Calculated properties

TiWAl6 (Cmmm, No. 65), neutral Al monovacancy (site 3 of 3), 32-atom supercell | PBEsol | electronic density of states near the Fermi level (within about 0.4 eV): 0.362 states/eV per atom
Pt2GeSi (Pmn21, No. 31), (100) face, 7.3 Å slab | LDA | electronic density of states near the Fermi level (within about 0.2 eV): 0.404 states/eV per atom
K2TaNbO6 (P4/mmm, No. 123), Mo replacing Ta, 1 of 4 replaced | PW91 (remark: doubtful) | total magnetization of the cell: 0.333 μ_B | maximum local spin moment: 0.107 μ_B
Sr2H3I (P-3m1, No. 164), (11-20) face, 8.5 Å slab | PBE | electron affinity χ: 1.3 eV
Cd5SSe4 (R3m, No. 160) | PBE | theoretical E_gap: 0.5 eV
GeSi2O6 (C2, No. 5), neutral Ge monovacancy, 36-site supercell, all Δμ = 0 relative to the elemental phases | PBEsol | ΔE_f: 12.8 eV
Sc2InN3 (Immm, No. 71), O replacing N (site 1 of 2), +2.4% biaxial strain in the (001) plane (cubic {110}), 1 in 15 substituted | MACE-MPA-0 (machine-learned potential) | substitutional energy: -3.0 eV
SbSe3 (P4/mmm), (100) surface, 8.7 Å film | PBEsol | electronic density of states near the Fermi level (within about 0.2 eV): 0.458 states/eV per atom
ZrPtP2F2 (Pm, No. 6), atomically thin sheet, 1-layer | PBE+D3(BJ) (remark: doubtful) | lattice parameter along the a axis: 3.712 Å | unit-cell parameter b: 4.469 Å
ScInGa2O6 (P-3m1, No. 164), (10-10) face, 11.5 Å slab | PBE | electron affinity χ: 4.5 eV
Hf2ZrTi3C2N4 (Amm2, No. 38) | PBE (remark: doubtful: the k-mesh, or the interpolation on it, may be too coarse) | electronic density of states near the Fermi level (within about 0.4 eV): 0.317 states/eV per atom
gallium monoselenide (GaSe) (P-6m2, No. 187), atomically thin sheet, 1-layer | SevenNet-0+D3(BJ) (machine-learned potential) | formation energy from the elements: -0.5 eV per atom
Pd5CdSe (P4/mmm, No. 123), Mg replacing Cd, 1 of 4 replaced | r²SCAN | electronic density of states near the Fermi level (within about 0.4 eV): 0.353 states/eV per atom
Pt2SSe2Te (Pm, No. 6), neutral Pt monovacancy (next to 2 S, 3 Se and 1 Te), 24-atom supercell | rev-vdW-DF2 | electronic density of states near the Fermi level (within about 0.4 eV): 0.342 states/eV per atom
InBr (Cmcm) | PET-MAD-S 1.6 (machine-learned potential) | formation energy from the elements: -0.9 eV per atom; vs experiment: formation enthalpy = -175.3 kJ/mol (298 K)
Ca2Mg3In (R-3m), Cd substituting for Mg, 1 in 12 | WC (remark: doubtful: it includes the strain energy of another functional's geometry) | substitutional energy: -0.4 eV
Sr2HfSnO6 (I4/m, No. 87), Al replacing Sn, 1 of 4 replaced | PET-MAD-S 1.6+D3(BJ) (machine-learned potential) | substitutional energy: -1.8 eV
lithium alanate (LiAlH4) (Cmm2, No. 35), ε_biaxial = +0.75%, strain plane (110) | PBEsol0 | theoretical maximum gap around the Fermi energy: 5.476 eV | theoretical energy separation between the highest filled and lowest empty states: 5.476 eV
TiVO4 (Cmmm, No. 65) | WC | magnetic moment: 0.2 Bohr magnetons per atom
ScTi3N4 (Pm-3m, No. 221), Mg replacing Ti, 1 of 12 replaced | PBE | substitutional energy: 1.4 eV
wurtzite gallium monophosphide, (11-20) face, 3.9 Å slab | PBE | γ_surf: 0.5 J/m2; vs experiment: GaP (zinc-blende, F-43m): surface energy = 1.9 J/m² ((110) face)
divanadium pentoxide (V2O5) (Pmmn, No. 59), (010) face, 11.6 Å slab | LDA | γ_surf: 0.9 J/m2
W2Re2S4Te3Se (Pm, No. 6) | vdW-DF | electronic density of states near the Fermi level (within about 0.4 eV): 0.442 states/eV per atom | maximum local spin moment: 0.010 μ_B
Mo3WS8 (Imm2), neutral W-on-Mo antisite (site 1 of 2), 24-atom cell, from the pure elements | rVV10 | ΔE_f: 0.2 eV